{"formula": "wurtzite ZnO", "sg": "P63mc", "case": "Pd on Zn's site, charge 0, spin 1, about Cs symmetry, nucleus: Zn with 4 O at 1.96 to 1.99 Å, 3.12 Å from the atom with the most spin, mean of 2 alike", "xc": "PBEsol on HSE06 geometries", "remark": "the isotropic part lacks core polarization", "isotropic hyperfine coupling constant of ⁶⁷Zn [MHz]": -1.54, "⁶⁷Zn anisotropic hyperfine constant b (A∥ = a + 2b) [MHz]": -0.28}